Computed values

1. amorphous 79.1ZnO-7In2O3-13.9WO3 (mol%): r²SCAN+rVV10 (remark: a learned potential made the glass; this method failed its lab check; its conductivities tend to be low) Allen-Feldman thermal conductivity (100 K) 0.409 W/(m K), Allen-Feldman thermal conductivity (150 K) 0.522 W/(m K), Allen-Feldman thermal conductivity (200 K) 0.597 W/(m K), Allen-Feldman thermal conductivity (250 K) 0.648 W/(m K), Allen-Feldman thermal conductivity (400 K) 0.725 W/(m K), Allen-Feldman thermal conductivity (500 K) 0.748 W/(m K)
2. amorphous 73.9In2O3-26.1SnO2 (mol%): r²SCAN+rVV10 (remark: a learned potential made the glass; this method failed its lab check; its conductivities tend to be low) Allen-Feldman thermal conductivity (100 K) 0.446 W/(m K), Allen-Feldman thermal conductivity (150 K) 0.590 W/(m K), Allen-Feldman thermal conductivity (200 K) 0.691 W/(m K), Allen-Feldman thermal conductivity (250 K) 0.760 W/(m K), Allen-Feldman thermal conductivity (400 K) 0.863 W/(m K), Allen-Feldman thermal conductivity (500 K) 0.893 W/(m K)
3. amorphous In70Ga30 oxide: r²SCAN+rVV10 (remark: a learned potential made the glass; this method failed its lab check; its conductivities tend to be low) Allen-Feldman thermal conductivity (100 K) 0.439 W/(m K), Allen-Feldman thermal conductivity (150 K) 0.574 W/(m K), Allen-Feldman thermal conductivity (200 K) 0.666 W/(m K), Allen-Feldman thermal conductivity (250 K) 0.730 W/(m K), Allen-Feldman thermal conductivity (400 K) 0.826 W/(m K), Allen-Feldman thermal conductivity (500 K) 0.855 W/(m K)
4. a-Ge16Se54S30: r²SCAN+rVV10 (remark: a learned potential made the glass; this method failed its lab check; its conductivities tend to be low) Allen-Feldman thermal conductivity (100 K) 0.109 W/(m K), Allen-Feldman thermal conductivity (150 K) 0.115 W/(m K), Allen-Feldman thermal conductivity (200 K) 0.117 W/(m K), Allen-Feldman thermal conductivity (250 K) 0.119 W/(m K), Allen-Feldman thermal conductivity (400 K) 0.120 W/(m K), Allen-Feldman thermal conductivity (500 K) 0.121 W/(m K)
5. amorphous 74ZnO-14SiO2-12WO3 (mol%): r²SCAN+rVV10 (remark: a learned potential made the glass; this method failed its lab check; its conductivities tend to be low) Allen-Feldman thermal conductivity (100 K) 0.405 W/(m K), Allen-Feldman thermal conductivity (150 K) 0.512 W/(m K), Allen-Feldman thermal conductivity (200 K) 0.581 W/(m K), Allen-Feldman thermal conductivity (250 K) 0.628 W/(m K), Allen-Feldman thermal conductivity (400 K) 0.702 W/(m K), Allen-Feldman thermal conductivity (500 K) 0.726 W/(m K)
6. amorphous 33.3Ta2O5-48.5HfO2-18.2Y2O3 (mol%): r²SCAN+rVV10 (remark: a learned potential made the glass; this method failed its lab check; its conductivities tend to be low) Allen-Feldman thermal conductivity (600 K) 0.938 W/(m K)
7. amorphous 80.2SnO2-7Ga2O3-12.8ZnO (mol%): r²SCAN+rVV10 (remark: a learned potential made the glass; this method failed its lab check; its conductivities tend to be low) Allen-Feldman thermal conductivity (100 K) 0.441 W/(m K), Allen-Feldman thermal conductivity (150 K) 0.590 W/(m K), Allen-Feldman thermal conductivity (200 K) 0.693 W/(m K), Allen-Feldman thermal conductivity (250 K) 0.766 W/(m K), Allen-Feldman thermal conductivity (400 K) 0.879 W/(m K), Allen-Feldman thermal conductivity (500 K) 0.914 W/(m K)
8. amorphous Ge15S70Te15: r²SCAN+rVV10 (remark: a learned potential made the glass; this method failed its lab check; its conductivities tend to be low) Allen-Feldman thermal conductivity (600 K) 0.157 W/(m K)
9. amorphous 60HfO2-28ZrO2-12SiO2 (mol%): r²SCAN+rVV10 (remark: a learned potential made the glass; this method failed its lab check; its conductivities tend to be low) Allen-Feldman thermal conductivity (100 K) 0.401 W/(m K), Allen-Feldman thermal conductivity (150 K) 0.564 W/(m K), Allen-Feldman thermal conductivity (200 K) 0.688 W/(m K), Allen-Feldman thermal conductivity (250 K) 0.777 W/(m K), Allen-Feldman thermal conductivity (400 K) 0.921 W/(m K), Allen-Feldman thermal conductivity (500 K) 0.966 W/(m K)
10. amorphous Ge35As17Se48: r²SCAN+rVV10 (remark: a learned potential made the glass; this method failed its lab check; its conductivities tend to be low) Allen-Feldman thermal conductivity (600 K) 0.184 W/(m K)
11. a-Sn13Sb6Ge5Se76: r²SCAN+rVV10 (remark: a learned potential made the glass; this method failed its lab check; its conductivities tend to be low) Allen-Feldman thermal conductivity (100 K) 0.129 W/(m K), Allen-Feldman thermal conductivity (150 K) 0.135 W/(m K), Allen-Feldman thermal conductivity (200 K) 0.138 W/(m K), Allen-Feldman thermal conductivity (250 K) 0.139 W/(m K), Allen-Feldman thermal conductivity (400 K) 0.141 W/(m K), Allen-Feldman thermal conductivity (500 K) 0.141 W/(m K)
12. a-Sb29Ge10Se61: r²SCAN+rVV10 (remark: a learned potential made the glass; this method failed its lab check; its conductivities tend to be low) Allen-Feldman thermal conductivity (600 K) 0.163 W/(m K)
13. a-Ge45Sb11Se29Te15: r²SCAN+rVV10 (remark: a learned potential made the glass; this method failed its lab check; its conductivities tend to be low) Allen-Feldman thermal conductivity (100 K) 0.166 W/(m K), Allen-Feldman thermal conductivity (150 K) 0.176 W/(m K), Allen-Feldman thermal conductivity (200 K) 0.181 W/(m K), Allen-Feldman thermal conductivity (250 K) 0.183 W/(m K), Allen-Feldman thermal conductivity (400 K) 0.185 W/(m K), Allen-Feldman thermal conductivity (500 K) 0.185 W/(m K)
14. a-Ge27S50Te23: r²SCAN+rVV10 (remark: a learned potential made the glass; this method failed its lab check; its conductivities tend to be low) Allen-Feldman thermal conductivity (100 K) 0.128 W/(m K), Allen-Feldman thermal conductivity (150 K) 0.141 W/(m K), Allen-Feldman thermal conductivity (200 K) 0.148 W/(m K), Allen-Feldman thermal conductivity (250 K) 0.152 W/(m K), Allen-Feldman thermal conductivity (400 K) 0.157 W/(m K), Allen-Feldman thermal conductivity (500 K) 0.158 W/(m K)
15. amorphous Ta59Hf41 oxide: r²SCAN+rVV10 (remark: a learned potential made the glass; this method failed its lab check; its conductivities tend to be low) Allen-Feldman thermal conductivity (100 K) 0.368 W/(m K), Allen-Feldman thermal conductivity (150 K) 0.495 W/(m K), Allen-Feldman thermal conductivity (200 K) 0.589 W/(m K), Allen-Feldman thermal conductivity (250 K) 0.660 W/(m K), Allen-Feldman thermal conductivity (400 K) 0.780 W/(m K), Allen-Feldman thermal conductivity (500 K) 0.820 W/(m K)
16. amorphous 75.3HfO2-17.6Lu2O3-7.1TiO2 (mol%): r²SCAN+rVV10 (remark: a learned potential made the glass; this method failed its lab check; its conductivities tend to be low) Allen-Feldman thermal conductivity (100 K) 0.394 W/(m K), Allen-Feldman thermal conductivity (150 K) 0.542 W/(m K), Allen-Feldman thermal conductivity (200 K) 0.656 W/(m K), Allen-Feldman thermal conductivity (250 K) 0.739 W/(m K), Allen-Feldman thermal conductivity (400 K) 0.872 W/(m K), Allen-Feldman thermal conductivity (500 K) 0.913 W/(m K)
17. amorphous Nb60Ti19Hf13Zr8 oxide: r²SCAN+rVV10 (remark: a learned potential made the glass; this method failed its lab check; its conductivities tend to be low) Allen-Feldman thermal conductivity (100 K) 0.410 W/(m K), Allen-Feldman thermal conductivity (150 K) 0.575 W/(m K), Allen-Feldman thermal conductivity (200 K) 0.695 W/(m K), Allen-Feldman thermal conductivity (250 K) 0.782 W/(m K), Allen-Feldman thermal conductivity (400 K) 0.930 W/(m K), Allen-Feldman thermal conductivity (500 K) 0.978 W/(m K)
18. a-Ge20Se42Te38: r²SCAN+rVV10 (remark: a learned potential made the glass; this method failed its lab check; its conductivities tend to be low) Allen-Feldman thermal conductivity (600 K) 0.127 W/(m K)
19. amorphous Ge25Te75: r²SCAN+rVV10 (remark: a learned potential made the glass; this method failed its lab check; its conductivities tend to be low) Allen-Feldman thermal conductivity (100 K) 0.121 W/(m K), Allen-Feldman thermal conductivity (150 K) 0.125 W/(m K), Allen-Feldman thermal conductivity (200 K) 0.126 W/(m K), Allen-Feldman thermal conductivity (250 K) 0.127 W/(m K), Allen-Feldman thermal conductivity (400 K) 0.128 W/(m K), Allen-Feldman thermal conductivity (500 K) 0.128 W/(m K)
20. amorphous 66.7Al2O3-13.5Y2O3-19.8TiO2 (mol%): r²SCAN+rVV10 (remark: a learned potential made the glass; this method failed its lab check; its conductivities tend to be low) Allen-Feldman thermal conductivity (600 K) 1.57 W/(m K)
21. amorphous 59SnO2-15.6Ga2O3-13.9SiO2-11.6ZnO (mol%): r²SCAN+rVV10 (remark: a learned potential made the glass; this method failed its lab check; its conductivities tend to be low) Allen-Feldman thermal conductivity (100 K) 0.423 W/(m K), Allen-Feldman thermal conductivity (150 K) 0.565 W/(m K), Allen-Feldman thermal conductivity (200 K) 0.661 W/(m K), Allen-Feldman thermal conductivity (250 K) 0.729 W/(m K), Allen-Feldman thermal conductivity (400 K) 0.835 W/(m K), Allen-Feldman thermal conductivity (500 K) 0.868 W/(m K)
22. amorphous Si91Zr9 oxynitride with 39% N: r²SCAN+rVV10 (remark: a learned potential made the glass; this method failed its lab check; its conductivities tend to be low) Allen-Feldman thermal conductivity (600 K) 1.23 W/(m K)
23. amorphous 94.7ZrO2-5.3La2O3 (mol%): r²SCAN+rVV10 (remark: a learned potential made the glass; this method failed its lab check; its conductivities tend to be low) Allen-Feldman thermal conductivity (100 K) 0.487 W/(m K), Allen-Feldman thermal conductivity (150 K) 0.697 W/(m K), Allen-Feldman thermal conductivity (200 K) 0.844 W/(m K), Allen-Feldman thermal conductivity (250 K) 0.946 W/(m K), Allen-Feldman thermal conductivity (400 K) 1.10 W/(m K), Allen-Feldman thermal conductivity (500 K) 1.15 W/(m K)
24. amorphous 58ZnO-30SiO2-12WO3 (mol%): r²SCAN+rVV10 (remark: a learned potential made the glass; this method failed its lab check; its conductivities tend to be low) Allen-Feldman thermal conductivity (600 K) 0.678 W/(m K)
25. a-Ge24Te44Se32: r²SCAN+rVV10 (remark: a learned potential made the glass; this method failed its lab check; its conductivities tend to be low) Allen-Feldman thermal conductivity (600 K) 0.129 W/(m K)
26. amorphous 61.3In2O3-38.7ZnO (mol%): r²SCAN+rVV10 (remark: a learned potential made the glass; this method failed its lab check; its conductivities tend to be low) Allen-Feldman thermal conductivity (600 K) 0.894 W/(m K)
27. a-Ge29Ga14Se40Te17: r²SCAN+rVV10 (remark: a learned potential made the glass; this method failed its lab check; its conductivities tend to be low) Allen-Feldman thermal conductivity (100 K) 0.162 W/(m K), Allen-Feldman thermal conductivity (150 K) 0.174 W/(m K), Allen-Feldman thermal conductivity (200 K) 0.178 W/(m K), Allen-Feldman thermal conductivity (250 K) 0.181 W/(m K), Allen-Feldman thermal conductivity (400 K) 0.183 W/(m K), Allen-Feldman thermal conductivity (500 K) 0.184 W/(m K)
28. amorphous 20.1Ta2O5-35.1TiO2-35.1ZrO2-9.7Y2O3 (mol%): r²SCAN+rVV10 (remark: a learned potential made the glass; this method failed its lab check; its conductivities tend to be low) Allen-Feldman thermal conductivity (600 K) 1.04 W/(m K)
29. amorphous 58.7In2O3-41.3MgO (mol%): r²SCAN+rVV10 (remark: a learned potential made the glass; this method failed its lab check; its conductivities tend to be low) Allen-Feldman thermal conductivity (100 K) 0.428 W/(m K), Allen-Feldman thermal conductivity (150 K) 0.578 W/(m K), Allen-Feldman thermal conductivity (200 K) 0.685 W/(m K), Allen-Feldman thermal conductivity (250 K) 0.758 W/(m K), Allen-Feldman thermal conductivity (400 K) 0.867 W/(m K), Allen-Feldman thermal conductivity (500 K) 0.899 W/(m K)
30. a-Ge34As10Se30Te26: r²SCAN+rVV10 (remark: a learned potential made the glass; this method failed its lab check; its conductivities tend to be low) Allen-Feldman thermal conductivity (600 K) 0.148 W/(m K)
31. a-Si28Sb14Ge12Se46: r²SCAN+rVV10 (remark: a learned potential made the glass; this method failed its lab check; its conductivities tend to be low) Allen-Feldman thermal conductivity (600 K) 0.163 W/(m K)
32. a-Al0.63Sc0.23Si0.14O0.628N0.628: r²SCAN+rVV10 (remark: a learned potential made the glass; this method failed its lab check; its conductivities tend to be low) Allen-Feldman thermal conductivity (600 K) 1.62 W/(m K)